Computed values

amorphous InGaZnO4 cooled from the melt at 3 K/ps, Ga atom (bonded to 4 O; to 5 O without the defect; 2.31 Å from the defect) at interstitial H (charge -1; as a hydroxyl; nearest metals Ga at 2.3 Å, Zn at 2.5 Å, Zn at 2.6 Å, In at 3.0 Å and Zn at 3.1 Å)
functional: HSE06 on r2SCAN geometries
remark: such values missed their lab check; a learned potential made the glass; it may ionize in a larger cell; metals trap two of the electrons, and in HSE06 such forms are almost never as stable as charge +1
⁷¹Ga QCC (C_Q): 4.4 MHz